Computed values

1. bare monoclinic HfO2(-111), one impact of a neutral 25 eV C atom, incident along the normal, on a line that passes 0.80 Å from O 1.2 Å below the top and 1.59 Å from Hf 1.2 Å below the top, slab at 0 K: r2SCAN+rVV10 on r2SCAN geometries (remark: not checked against measurements; one trajectory, not a mean) lasting energy change of the relaxed slab holding the C and whatever left it, at rest, relative to the untouched slab and the free projectile -3.33 eV